DFT results

crystal; symmetry; case; theory; remark; result
F2 O6 P2 Si1; P-3; +1.5% (0001) biaxial strain; rev-vdW-DF2; -; "E_strain 1.751 meV per atom; average in-plane stress (σxx + σyy)/2 (tensile > 0) 1.931 GPa"
Co1 P1 Se1; P21/c; -1.2% (100) biaxial strain; PBEsol; -; "E_strain 5.284 meV per atom; average in-plane stress (σxx + σyy)/2 (tensile > 0) -4.889 GPa"
ordered CrS1.5Se0.5; P3m1; +0.5% (0001) biaxial strain; optB88-vdW; -; "E_strain 0.617 meV per atom; average in-plane stress (σxx + σyy)/2 (tensile > 0) 1.140 GPa"
Ca1 Ga4 O7; C2/c; +1.5% strain along the [010] axis, no transverse cell relaxation; GFN1-xTB (tight binding); -; "E_strain 1.244 meV per atom; applied uniaxial stress (σ > 0 for tension) 1.988 GPa"
Mn2Hf3Si4; C2/m; +2.25% biaxial strain in the (001) plane, other dimensions held; r²SCAN; doubtful; E_strain 18.82 meV per atom
As3 Sb1 Se6; P21/m; -0.8% axial strain in the [100] direction; PET-OMAD-S+D3(BJ) (machine-learned potential); -; "E_strain 0.221 meV per atom; applied uniaxial stress (σ > 0 for tension) -0.395 GPa"
Ba3 Nb2 O9 Sr1; P63/mmc; +3% (0001) biaxial strain, out-of-plane dimension fixed; SevenNet-l3i5 (machine-learned potential); -; "E_strain 18.18 meV per atom; average in-plane stress (σxx + σyy)/2 (tensile > 0) 5.298 GPa"
Cd1 Pb3 Se4; P4/mmm; +2% (100) biaxial strain; GFN1-xTB (tight binding); -; "E_strain 7.576 meV per atom; average in-plane stress (σxx + σyy)/2 (tensile > 0) 2.266 GPa"